We ran r²SCAN+rVV10 on NpCdBa2S5 [Cmc21, orthorhombic] and found that its energy of formation is -1.93 eV/atom.
When dicalcium stannide [Pnma, orthorhombic] is calculated with r2SCAN, the energy of formation is -0.77 eV/atom.